Computed values

* ZnAuCaSr (Amm2): r2SCAN imaginary part of the dielectric constant due to interband transitions at 0.5 eV 76, imaginary part of the dielectric constant due to interband transitions at 0.75 eV 46, imaginary part of the dielectric constant due to interband transitions at 1 eV 27, imaginary part of the dielectric constant due to interband transitions at 1.25 eV 19, imaginary part of the dielectric constant due to interband transitions at 1.5 eV 16, imaginary part of the dielectric constant due to interband transitions at 2 eV 6.7
* NiScB3 (Cmcm): r2SCAN imaginary part of the dielectric constant due to interband transitions at 0.5 eV 29, imaginary part of the dielectric constant due to interband transitions at 0.75 eV 38, imaginary part of the dielectric constant due to interband transitions at 1 eV 27, imaginary part of the dielectric constant due to interband transitions at 1.25 eV 26, imaginary part of the dielectric constant due to interband transitions at 1.5 eV 32, imaginary part of the dielectric constant due to interband transitions at 2 eV 20
* Ir5Sc6Ge (Immm): r2SCAN imaginary part of the dielectric constant due to interband transitions at 0.5 eV 124, imaginary part of the dielectric constant due to interband transitions at 0.75 eV 99, imaginary part of the dielectric constant due to interband transitions at 1 eV 60, imaginary part of the dielectric constant due to interband transitions at 1.25 eV 32, imaginary part of the dielectric constant due to interband transitions at 1.5 eV 19, imaginary part of the dielectric constant due to interband transitions at 2 eV 11
* MoTi4N4 (I4/m): r2SCAN imaginary part of the dielectric constant due to interband transitions at 0.5 eV 73, imaginary part of the dielectric constant due to interband transitions at 0.75 eV 60, imaginary part of the dielectric constant due to interband transitions at 1 eV 40, imaginary part of the dielectric constant due to interband transitions at 1.25 eV 34, imaginary part of the dielectric constant due to interband transitions at 1.5 eV 27, imaginary part of the dielectric constant due to interband transitions at 2 eV 27
* Mn5C2 (C2/c): r2SCAN imaginary part of the dielectric constant due to interband transitions at 0.5 eV 50, imaginary part of the dielectric constant due to interband transitions at 0.75 eV 45, imaginary part of the dielectric constant due to interband transitions at 1 eV 39, imaginary part of the dielectric constant due to interband transitions at 1.25 eV 34, imaginary part of the dielectric constant due to interband transitions at 1.5 eV 29, imaginary part of the dielectric constant due to interband transitions at 2 eV 22
* TiNiAuAl (F-43m): r2SCAN imaginary part of the dielectric constant due to interband transitions at 3 eV 17, imaginary part of the dielectric constant due to interband transitions at 5 eV 8.8
* GaFe4V3 (R-3m): r2SCAN imaginary part of the dielectric constant due to interband transitions at 3 eV 22, imaginary part of the dielectric constant due to interband transitions at 5 eV 8.8
* Ag5ZnGa (P4/mmm): r2SCAN imaginary part of the dielectric constant due to interband transitions at 0.5 eV 82, imaginary part of the dielectric constant due to interband transitions at 0.75 eV 35, imaginary part of the dielectric constant due to interband transitions at 1 eV 18, imaginary part of the dielectric constant due to interband transitions at 1.25 eV 10, imaginary part of the dielectric constant due to interband transitions at 1.5 eV 7.5, imaginary part of the dielectric constant due to interband transitions at 2 eV 4.7
* Hf2In2C (R-3m): r2SCAN imaginary part of the dielectric constant due to interband transitions at 3 eV 14, imaginary part of the dielectric constant due to interband transitions at 5 eV 8.4
* SrRhIrGa2 (I-4m2): r2SCAN imaginary part of the dielectric constant due to interband transitions at 3 eV 10, imaginary part of the dielectric constant due to interband transitions at 5 eV 5.6
* Ga2Cu5Pd (Pbam): r2SCAN imaginary part of the dielectric constant due to interband transitions at 0.5 eV 101, imaginary part of the dielectric constant due to interband transitions at 0.75 eV 44, imaginary part of the dielectric constant due to interband transitions at 1 eV 22, imaginary part of the dielectric constant due to interband transitions at 1.25 eV 12, imaginary part of the dielectric constant due to interband transitions at 1.5 eV 8.4, imaginary part of the dielectric constant due to interband transitions at 2 eV 12
* GaAuLa4N (Cmcm): r2SCAN imaginary part of the dielectric constant due to interband transitions at 3 eV 7.7, imaginary part of the dielectric constant due to interband transitions at 5 eV 5.9
* Y3Rh7Pt2 (R-3m): r2SCAN imaginary part of the dielectric constant due to interband transitions at 0.5 eV 87, imaginary part of the dielectric constant due to interband transitions at 0.75 eV 85, imaginary part of the dielectric constant due to interband transitions at 1 eV 72, imaginary part of the dielectric constant due to interband transitions at 1.25 eV 52, imaginary part of the dielectric constant due to interband transitions at 1.5 eV 37, imaginary part of the dielectric constant due to interband transitions at 2 eV 25
* Nb4N5 (I4/m): r2SCAN imaginary part of the dielectric constant due to interband transitions at 3 eV 6.2, imaginary part of the dielectric constant due to interband transitions at 5 eV 8.4
* Ba3Mg4Au4 (I-43m): r2SCAN imaginary part of the dielectric constant due to interband transitions at 3 eV 3.5, imaginary part of the dielectric constant due to interband transitions at 5 eV 5.0
* Y8PTe4Se3 (R-3m): r2SCAN+rVV10 imaginary part of the dielectric constant due to interband transitions at 0.5 eV 61, imaginary part of the dielectric constant due to interband transitions at 0.75 eV 24, imaginary part of the dielectric constant due to interband transitions at 1 eV 13, imaginary part of the dielectric constant due to interband transitions at 1.25 eV 11, imaginary part of the dielectric constant due to interband transitions at 1.5 eV 15, imaginary part of the dielectric constant due to interband transitions at 2 eV 7.0
* CaMg3Zn3 (P21/m): r2SCAN imaginary part of the dielectric constant due to interband transitions at 0.5 eV 101, imaginary part of the dielectric constant due to interband transitions at 0.75 eV 78, imaginary part of the dielectric constant due to interband transitions at 1 eV 46, imaginary part of the dielectric constant due to interband transitions at 1.25 eV 32, imaginary part of the dielectric constant due to interband transitions at 1.5 eV 24, imaginary part of the dielectric constant due to interband transitions at 2 eV 20
* Pt3La2 (Immm): r2SCAN imaginary part of the dielectric constant due to interband transitions at 3 eV 14, imaginary part of the dielectric constant due to interband transitions at 5 eV 11
* Ga2Cu9Ca3 (Immm): r2SCAN imaginary part of the dielectric constant due to interband transitions at 0.5 eV 87, imaginary part of the dielectric constant due to interband transitions at 0.75 eV 45, imaginary part of the dielectric constant due to interband transitions at 1 eV 31, imaginary part of the dielectric constant due to interband transitions at 1.25 eV 20, imaginary part of the dielectric constant due to interband transitions at 1.5 eV 14, imaginary part of the dielectric constant due to interband transitions at 2 eV 9.5
* Zn6Au5Ni (Immm): r2SCAN imaginary part of the dielectric constant due to interband transitions at 0.5 eV 69, imaginary part of the dielectric constant due to interband transitions at 0.75 eV 28, imaginary part of the dielectric constant due to interband transitions at 1 eV 13, imaginary part of the dielectric constant due to interband transitions at 1.25 eV 8.6, imaginary part of the dielectric constant due to interband transitions at 1.5 eV 8.1, imaginary part of the dielectric constant due to interband transitions at 2 eV 9.9
* ordered Hf0.5Ti0.5Mn (Fm-3m): r2SCAN imaginary part of the dielectric constant due to interband transitions at 0.5 eV 52, imaginary part of the dielectric constant due to interband transitions at 0.75 eV 25, imaginary part of the dielectric constant due to interband transitions at 1 eV 17, imaginary part of the dielectric constant due to interband transitions at 1.25 eV 11, imaginary part of the dielectric constant due to interband transitions at 1.5 eV 6.6, imaginary part of the dielectric constant due to interband transitions at 2 eV 7.7
* SnTaMg (P4/nmm): r2SCAN imaginary part of the dielectric constant due to interband transitions at 0.5 eV 20, imaginary part of the dielectric constant due to interband transitions at 0.75 eV 17, imaginary part of the dielectric constant due to interband transitions at 1 eV 14, imaginary part of the dielectric constant due to interband transitions at 1.25 eV 9.7, imaginary part of the dielectric constant due to interband transitions at 1.5 eV 9.9, imaginary part of the dielectric constant due to interband transitions at 2 eV 19
* ordered Ba0.25Ca0.75Pd2 (P3m1): r2SCAN imaginary part of the dielectric constant due to interband transitions at 3 eV 11, imaginary part of the dielectric constant due to interband transitions at 5 eV 5.4
* Ga2Au3Pd4 (C2/m): r2SCAN imaginary part of the dielectric constant due to interband transitions at 0.5 eV 64, imaginary part of the dielectric constant due to interband transitions at 0.75 eV 46, imaginary part of the dielectric constant due to interband transitions at 1 eV 24, imaginary part of the dielectric constant due to interband transitions at 1.25 eV 17, imaginary part of the dielectric constant due to interband transitions at 1.5 eV 20, imaginary part of the dielectric constant due to interband transitions at 2 eV 12